Simulation summary

Crystal; Space group; Functional; Result; experiment
MgScAlO4; #160; HSE06; net moment 0.00 μB/atom; -
Y3Sc3FePd2; P-62m; GGA-PBE; "density 5.53 g/cm³; cohesive energy 4.59 eV/atom; states at Fermi level 1.39 per eV per atom"; -
Ag3CuF5; P4/mbm; r²SCAN; "largest atomic moment 0.73 μB; magnetisation 0.00 T; lead of parallel spins over the best other order -68.2 meV per magnetic atom"; -
AcNbO4; #13; r²SCAN; energy of formation -3.40 eV/atom; -
(PCl3)(BrCl); #1; r2SCAN+D4; "density 2.19 g/cm³; energy above competing phases 144 meV/atom"; -
TlB3O5; P212121; r2SCAN+rVV10; energy of formation -2.36 eV/atom; -
NaBaGdTe3; #63; GGA-PBE; "largest atomic moment 6.91 μB; magnetisation 0.00 T; lead of parallel spins over the best other order -3 meV per magnetic atom"; -
barium trisulfide; #113; diffusion Monte Carlo on cohesion (with LDA's fixed nodes, against r2SCAN); correction by diffusion Monte Carlo to the cohesive energy 0.00 eV per atom; -
Ba2SrSi3O9; Cmc21; r²SCAN; net moment 0.00 μB/atom; -
CaY2Se4; #10; HSEsol; "theoretical least direct gap 1.85 eV; density 4.59 g/cm³"; CaY2Se4 (Yb3Se4 type): density 4.47 g/cm³ (X-ray)
Hg3Ni2Te2F6; #164; r²SCAN; "density 7.28 g/cm³; energy above competing phases -6 meV/atom; cohesive energy 3.10 eV/atom"; -
potassium trifluoroferrate(II); #65; PBEsol+U+V (U and V by linear response); largest moment of an atom by PBEsol+U+V 3.43 μB; -